Computed values

K2Li3AgV2O8 (space group P-4) | hybrid DFT (HSE06) | heat of formation -2.16 eV per atom